## Pb2Ti3O8 (C2/m)
MN15-L results
directionally averaged hole effective mass (harmonic mean): 0.640 m₀

## Cs1 P1 S1 Se2 (#71)
PBEsol+D3(BJ) results
remark: doubtful: it relaxed to a cell whose proportions differ from the given one's by over 8%
directionally averaged hole effective mass (harmonic mean): 0.557 m₀

## RbKTe (P4/nmm)
EV93 results
remark: doubtful
directionally averaged hole effective mass (harmonic mean): 1.632 m₀

## Cr1 H5 K2 (#123)
DFT-PBEsol results
remark: not the ground state; doubtful
directionally averaged hole effective mass (harmonic mean): 6.421 m₀

## Mg6S2Te3Se (P1)
DFT-r2SCAN results
remark: doubtful
directionally averaged hole effective mass (harmonic mean): 0.799 m₀

## Hf1 O6 Sr2 Zr1 (#87)
DFT-PBEsol results
remark: doubtful: two programs disagree under PBEsol
directionally averaged hole effective mass (harmonic mean): 0.806 m₀

## Cl4 Li2 Pb1 (#12)
rev-vdW-DF2 results
directionally averaged hole effective mass (harmonic mean): 1.152 m₀

## Cd2 Mg2 S3 Se1 (#25)
DFT-r2SCAN results
directionally averaged hole effective mass (harmonic mean): 0.506 m₀
highest Γ-point phonon frequency of the simulation cell: 281.7 cm-1
ΔH_mix relative to MgCdS2 (Pmmn) and MgCdSe2 (Pmmn): 12.90 meV per atom

## Mg2Nb2O7 (C2/m)
DFT-r2SCAN results
directionally averaged hole effective mass (harmonic mean): 1.514 m₀

## Cs1 K3 Rb2 S2 Se3 Te1 (#1)
DFT (LDA) results
directionally averaged hole effective mass (harmonic mean): 2.283 m₀

## Al1 F4 Ga1 In2 O4 (#8)
DFT-r2SCAN results
remark: doubtful
directionally averaged hole effective mass (harmonic mean): 5.287 m₀

## Hf1 O3 Sn1 (#11)
mBEEF results
remark: doubtful
directionally averaged hole effective mass (harmonic mean): 1.133 m₀

## Cd2 Hg1 Mg3 Se6 (#156)
MVS results
directionally averaged hole effective mass (harmonic mean): 0.511 m₀

## Be1 Mg1 O4 Zn2 (#121)
DFT-r2SCAN results
directionally averaged hole effective mass (harmonic mean): 0.927 m₀

## Al4 As3 B2 P3 (#156)
mBEEF results
directionally averaged hole effective mass (harmonic mean): 0.372 m₀

## Lu1 Nb1 O4 (#63)
optB86b-vdW results
remark: doubtful
directionally averaged hole effective mass (harmonic mean): 2.154 m₀

## Cs2PbF2Cl2 (I4/mmm)
DFT-r2SCAN results
directionally averaged hole effective mass (harmonic mean): 0.726 m₀

## Al3 In5 P8 (#160)
optB88-vdW results
directionally averaged hole effective mass (harmonic mean): 0.247 m₀

## Mg1 Nb2 O6 (#12)
DFT-HSE06 results
directionally averaged hole effective mass (harmonic mean): 2.342 m₀
G_VRH: 46.70 GPa
Young's modulus (Voigt–Reuss–Hill average): 123.5 GPa
Poisson's ratio (Hill): 0.322
aggregate compressional wave velocity V_P: 6.240 km s⁻¹
transverse elastic wave velocity in the polycrystal: 3.196 km s⁻¹

## In1 Li1 Mg2 Se4 (#8)
DFT-PBEsol results
directionally averaged hole effective mass (harmonic mean): 0.585 m₀

## Be3 Cd2 S7 Zn2 (#160)
HLE16 results
directionally averaged hole effective mass (harmonic mean): 1.010 m₀

## Ca1 O4 Zn3 (#166)
HLE16 results
remark: doubtful
directionally averaged hole effective mass (harmonic mean): 1.352 m₀

## Ba2 Br3 H3 O3 Sr1 (#146)
DFT-PBEsol results
directionally averaged hole effective mass (harmonic mean): 1.198 m₀
G_VRH: 11.31 GPa
Young's modulus (Voigt–Reuss–Hill average): 30.54 GPa
highest Γ-point phonon frequency of the simulation cell: 3587 cm-1
ΔH_mix relative to SrHOBr (P3m1) and BaHOBr (P3m1): -2.957 meV per atom
Poisson's ratio (Hill): 0.350

## Ga2 S5 (#87)
HLE17 results
remark: doubtful
directionally averaged hole effective mass (harmonic mean): 1.132 m₀